Simulation summary

r2SCAN on r2SCAN+rVV10 geometries run on bare Si(100) slab with p(2×2) dimer buckling, C atom (bonded to O and Cr; one of 5 alike) of intact adsorbed Cr(CO)6, 0.85 nm⁻² coverage (remark: less sure, as electrons probably drifted into a level that the hole pulls down) finished: net Bader charge of the core-ionized carbon atom, core-hole charge included = 0.36 e, Bader electron gain ΔN of the adsorbate in response to core ionization (overestimates the transferred charge) = 0.26
r2SCAN on r2SCAN+rVV10 geometries run on bare RuAl(110), C atom (in C8H12Pt; bonded to 3 C) of reacted Pt(MeCp)Me3 (split into C8H12Pt (on Al and Ru), CH3 (on Al and Ru) and H (on Ru)), coverage 1.00 per nm² (remark: other products may be lower) finished: C Bader charge (ground state) = -0.04 e, net Bader charge of the core-ionized carbon atom, core-hole charge included = -1.23 e, Bader electron gain ΔN of the adsorbate in response to core ionization (overestimates the transferred charge) = 0.83
r2SCAN on r2SCAN+rVV10 geometries run on bare W(110) surface, C atom (in C8H22MoN4; bonded to 3 H and N; one of 5 alike) of reacted Mo(NMe2)4 (split into C8H22MoN4 (on W) and 2 × H (on W)), 0.88 nm⁻² coverage (remark: other products may be lower) finished: C Bader charge (ground state) = 0.29 e, net Bader charge of the core-ionized carbon atom, core-hole charge included = -0.80 e, Bader electron gain ΔN of the adsorbate in response to core ionization (overestimates the transferred charge) = 0.66, range of initial-state C 1s core-level shifts among like atoms (max − min) = 0.54 eV
r2SCAN on r2SCAN+rVV10 geometries run on F-terminated m-HfO2(-111) (18.3 F nm⁻²), C atom (in C2H6In; bonded to 3 H and In; one of 2 alike) of reacted InMe3 (split into C2H6In (on F) and CH3 (on Hf)), 0.76 nm⁻² coverage (remark: the surface is metastable, as it has a lower form; other products may be lower) finished: C Bader charge (ground state) = -0.39 e, net Bader charge of the core-ionized carbon atom, core-hole charge included = -1.20 e, Bader electron gain ΔN of the adsorbate in response to core ionization (overestimates the transferred charge) = 0.11
r2SCAN on r2SCAN+rVV10 geometries run on clean TiN(100), C atom (bonded to 2 H and 2 C; 2.9 Å above the adsorbate-free surface's top heavy atom) of intact adsorbed butanal, 0.86 nm⁻² coverage finished: C Bader charge (ground state) = 0.07 e
r2SCAN on r2SCAN+rVV10 geometries run on (101) face of alpha-cristobalite SiO2 carrying 4.9 hydroxyls per square nanometre as single silanols, C atom (in C4H9Cl2HfO; bonded to 3 H and C; one of 3 alike) of the adsorbed product of the step O-HfCl3* + tBuOH → O-HfCl2(OtBu)* + HCl (earlier: HfCl4 binds at O-H and loses Cl as HCl), 0.61 nm⁻² coverage (remark: the product may have lower forms) finished: C Bader charge (ground state) = -0.01 e, net Bader charge of the core-ionized carbon atom, core-hole charge included = -1.08 e, Bader electron gain ΔN of the adsorbate in response to core ionization (overestimates the transferred charge) = 0.08, range of initial-state C 1s core-level shifts among like atoms (max − min) = 0.34 eV
r2SCAN on r2SCAN+rVV10 geometries run on bare Rh(111) surface, C atom (in C4MoO4; bonded to O and Mo, and to Rh of the surface) of reacted Mo(CO)6 (split into C4MoO4 (on Rh) and 2 × CO (on Rh)), 1.01 nm⁻² coverage (remark: other products may be lower) finished: C Bader charge (ground state) = 0.75 e, net Bader charge of the core-ionized carbon atom, core-hole charge included = 0.08 e, Bader electron gain ΔN of the adsorbate in response to core ionization (overestimates the transferred charge) = 0.98
r2SCAN on r2SCAN+rVV10 geometries run on Mo(110) with half a monolayer of O adsorbed at three-fold hollows in a (2×1) pattern, C atom (in C2H6N; bonded to 3 H and N; one of 2 alike) of the adsorbed product of the step SiMe3(NMe2) → SiMe3* + NMe2*, 0.89 nm⁻² coverage (remark: the product may have lower forms) finished: C Bader charge (ground state) = 0.35 e, net Bader charge of the core-ionized carbon atom, core-hole charge included = -0.79 e, Bader electron gain ΔN of the adsorbate in response to core ionization (overestimates the transferred charge) = 0.46, range of initial-state C 1s core-level shifts among like atoms (max − min) = 0.26 eV
r2SCAN on r2SCAN+rVV10 geometries run on Ir(111), with a quarter layer of O in fcc hollows (2×2), C atom (in C6H15O3Si; bonded to 3 H and C; 5.3 Å above the adsorbate-free surface's top heavy atom; one of 2 alike) of reacted Si(OEt)4 (split into C6H15O3Si (on Ir and O) and C2H5O (on Ir)), coverage 0.98 per nm² (remark: other products may be lower; the hole is probably overscreened in this small cell; a charge-transfer final state, so the main line may lie higher) finished: net Bader charge of the core-ionized carbon atom, core-hole charge included = -1.16 e, Bader electron gain ΔN of the adsorbate in response to core ionization (overestimates the transferred charge) = 0.60
r2SCAN on r2SCAN+rVV10 geometries run on bare Ru(0001) surface, C atom (bonded to 3 H and C; C-C 1.51 Å) of intact adsorbed Si(OEt)4, 0.99 nm⁻² coverage finished: C Bader charge (ground state) = 0.10 e
r2SCAN on r2SCAN+rVV10 geometries run on bare (10-10) facet of hexagonal wurtzite ZnO, C atom (in C3H9Si; bonded to 3 H and Si; one of 3 alike) of the adsorbed product of the step SiMe3(NMe2) → SiMe3* + NMe2*, 0.75 nm⁻² coverage (remark: the product may have lower forms) finished: C Bader charge (ground state) = -0.74 e, net Bader charge of the core-ionized carbon atom, core-hole charge included = -1.44 e, Bader electron gain ΔN of the adsorbate in response to core ionization (overestimates the transferred charge) = 0.14, range of initial-state C 1s core-level shifts among like atoms (max − min) = 0.15 eV
r2SCAN on r2SCAN+rVV10 geometries run on amorphous InGaZnO4 with 6.9 OH per nm², C atom (in C10H14InO4; bonded to O and 2 C; one of 4 alike) of the adsorbed product of the step O-H* + In(acac)3 → O-In(acac)2* + Hacac, coverage 0.86 per nm² (remark: one small patch, and a learned potential made the glass; the surface is metastable, as it has a lower form; the product may have lower forms) finished: C Bader charge (ground state) = 0.79 e, range of initial-state C 1s core-level shifts among like atoms (max − min) = 0.11 eV
r2SCAN (VASP) run on SiC (space group P63mc), C on Si's site at the double Shockley stacking fault (6,2) on (0001), 4H polytype, Zhdanov numbers counted towards the Si face, charge 0 finished: carbon Bader net charge at the nearest site to the fault plane = 0.1 e, shortest C–C neighbour distance d_min on the site closest to the plane of the fault = 1.681 angstrom, C off-site displacement (site nearest the fault plane) = 0.00 angstrom, net atomic charge of C from Bader analysis, far from the fault = 0.1 e, nearest-neighbor C–C distance far from the fault = 1.677 angstrom, off-center displacement of C far from the fault = 0.01 angstrom
r2SCAN on r2SCAN+rVV10 geometries run on hydroxylated α-Al2O3(0001) (15.3 bridging OH/nm²), C atom (bonded to H, O and 2 C; C-O 1.41 Å, C-C 1.52 Å) of intact adsorbed Ti(OiPr)4, 0.73 nm⁻² coverage finished: C Bader charge (ground state) = 0.56 e, net Bader charge of the core-ionized carbon atom, core-hole charge included = -0.52 e, Bader electron gain ΔN of the adsorbate in response to core ionization (overestimates the transferred charge) = 0.11
r2SCAN on r2SCAN+rVV10 geometries run on gaseous hexane, C atom (bonded to 2 H and 2 C; the higher in binding energy of 2 such; one of 2 alike), isolated molecule finished: C Bader charge (ground state) = 0.07 e, net Bader charge of the core-ionized carbon atom, core-hole charge included = -1.10 e
r2SCAN on r2SCAN+rVV10 geometries run on gaseous pentamethylcyclopentadiene (C5Me5H), C atom (bonded to 3 C; C-C 1.35 to 1.49 Å; one of 2 alike), isolated, in vacuum finished: C Bader charge (ground state) = -0.08 e, net Bader charge of the core-ionized carbon atom, core-hole charge included = -1.21 e